Formula & Space group & System & Functional & Remark & Formation energy E_f [eV] \\
\hline
Sr2ZrAlO6 & Fm-3m & neutral Zr vacancy, 40-atom cell, from the pure elements & hybrid DFT (HSE06) & doubtful: it includes the strain energy of another functional's geometry & 20.27 \\
Sr6Ga5N & R-3c, no. 167 & neutral Ga vacancy (3-fold site), 24-atom cell, from the pure elements & DFT (r2SCAN) & - & 1.62 \\
GaAl6BN8 & F-43m, no. 216 & neutral N vacancy (next to 3 Al and 1 Ga), 32-atom cell, from the pure elements & MACE-MPA-0 (machine-learned potential) & - & 4.10 \\
Mg3IrZn8 & Cm, no. 8 & neutral interstitial C atom, 36-atom cell, from the pure elements & r2SCAN+SOC & doubtful: it includes the strain energy of another functional's geometry & 3.02 \\
BaPbHf2O6 & Amm2 & neutral Ba interstitial, 30-atom cell, from the pure elements & DFT (PBEsol) & doubtful: two programs disagree under PBEsol & 1.78 \\
silver metaborate & C2/m, no. 12 & neutral native Ag interstitial, 32-atom cell, from the pure elements & DFT (PBEsol) & - & 2.34 \\
ZrTi2Pt9 & P4/mmm, no. 123 & neutral Pt vacancy (site 3 of 4), 24-atom cell, from the pure elements & DFT (PBEsol) & - & 2.40 \\
L21 TiFe2Ga & - & neutral Ga vacancy, 32-atom cell, from the pure elements & BEEF-vdW & doubtful: it includes the strain energy of another functional's geometry & 4.11 \\
HfTa5C5 & C2/m, no. 12 & neutral Ta vacancy (site 1 of 3), 33-atom cell, from the pure elements & r2SCAN+SOC & doubtful: it includes the strain energy of another functional's geometry & 3.60 \\
Sr2Pd3Ge & R-3m, no. 166 & neutral Pd vacancy, 24-atom cell, from the pure elements & TPSS & doubtful: it includes the strain energy of another functional's geometry & 1.64 \\
Ga2AlSb3 & Cm, no. 8 & neutral Sb vacancy (next to 1 Al and 3 Ga), 36-atom cell, from the pure elements & r2SCAN+D3(BJ)+SOC & doubtful: it includes the strain energy of another functional's geometry & 3.37 \\
NbW3Se7Te & P3m1, no. 156 & neutral W vacancy (site 2 of 3), 48-atom cell, from the pure elements & DFT (r2SCAN) & doubtful: it includes the strain energy of another functional's geometry & 3.08 \\
Ba2OFAt & C2/m, no. 12 & neutral Ba vacancy (3-fold site), 30-atom cell, from the pure elements & hybrid DFT (HSE06) & doubtful: it includes the strain energy of another functional's geometry & 8.28 \\
In6P2As3Sb & P-4m2, no. 115 & neutral In vacancy (site 2 of 3), 24-atom cell, from the pure elements & r2SCAN+rVV10 & - & 2.60 \\
SrZn3Ga2 & P6/mmm, no. 191 & neutral interstitial O atom, 36-atom cell, from the pure elements & DFT (r2SCAN) & - & -2.95 \\
Zr4CoGa & P4/mcc, no. 124 & neutral Ga-on-Co antisite, 24-atom cell, from the pure elements & hybrid DFT (HSE06) & doubtful: it includes the strain energy of another functional's geometry & -1.26 \\
Y6RuGa2 & P31m, no. 157 & neutral Ru-on-Y antisite (12-fold site), 27-atom cell, from the pure elements & DFT (r2SCAN) & - & 0.85 \\
rock-salt GaP & Fm-3m & neutral P-on-Ga antisite, 32-atom cell, Ga-rich & PET-OMAD-S (machine-learned potential) & - & 0.26 \\
FrSbO3 & P-1, no. 2 & neutral Fr vacancy, 30-atom cell, from the pure elements & r2SCAN+D3(BJ)-ATM & doubtful: it relaxed to a cell whose proportions differ from the given one's by over 8% & 4.86 \\
Cd3ZnSe4 & P-43m, no. 215 & neutral native Zn interstitial, 32-atom cell, from the pure elements & PET-OMAD-S (machine-learned potential) & - & 1.80 \\
ScTiIrNi & F-43m, no. 216 & neutral Sc vacancy, 32-atom cell, from the pure elements & DFT (r2SCAN) & doubtful: the cell may not be fully relaxed & 2.86 \\
LiAgAl2S4 & I-4 & neutral Al interstitial, 32-atom cell, from the pure elements & AM05 & doubtful: it includes the strain energy of another functional's geometry & 3.53 \\
Pb2Se5 & P1, no. 1 & neutral native Pb interstitial, 35-atom cell, Pb-rich & DFT (PBEsol) & - & -0.11 \\
In7As5Sb2 & Cm, no. 8 & neutral interstitial F atom, 42-atom cell, from the pure elements & r2SCAN+SOC & doubtful: it includes the strain energy of another functional's geometry & -2.50 \\
Y2FeC2 & C2/m, no. 12 & neutral Y vacancy (5-fold site), 30-atom cell, from the pure elements & DFT (PBEsol) & - & 4.49 \\
Ba2CuGeSi2 & Fmmm, no. 69 & neutral Ge vacancy, 24-atom cell, from the pure elements & PET-OMAD-S (machine-learned potential) & - & 2.23 \\
TaNiSi & P-62m, no. 189 & neutral Ni vacancy, 27-atom cell, from the pure elements & DFT (r2SCAN) & - & 2.18 \\
Ni8Ge & I4/mmm, no. 139 & neutral Ni vacancy (next to 2 Ge and 10 Ni), 27-atom cell, Ge-rich & r2SCAN+rVV10 & doubtful: it includes the strain energy of another functional's geometry & 1.22 \\
ZrAuInSn & Pmmm & neutral Au vacancy, 32-atom cell, from the pure elements & OFR2 & doubtful: it includes the strain energy of another functional's geometry & 0.92 \\
WTiMo2Se8 & Pmm2 & neutral Mo vacancy (site 2 of 2), 24-atom cell, from the pure elements & SevenNet-0 (machine-learned potential) & doubtful: it includes the strain energy of another functional's geometry & 3.47 \\
Zr5TiN6 & C2/m & neutral Zr vacancy (site 3 of 3), 36-atom cell, from the pure elements & DFT (r2SCAN) & doubtful & 2.69 \\
Sr2OsO6 & P-3, no. 147 & neutral native O interstitial, 27-atom cell, from the pure elements & TM & doubtful: it includes the strain energy of another functional's geometry & 1.24 \\